Calculated properties

rutile ZnF2 (P42/mnm) by GLLB-SC -> electron effective mass 0.50 m_0
GeSi2N4 (#6), +1.2% (001) biaxial strain by GFN1-xTB (tight binding) -> electron effective mass 0.84 m_0
AgNbO3 (silver niobium oxide) (#161) by PBEsol -> electron effective mass 1.05 m_0
ordered CdS0.25Se0.25Te0.5 (#6), at 1 GPa by PBE -> electron effective mass 0.06 m_0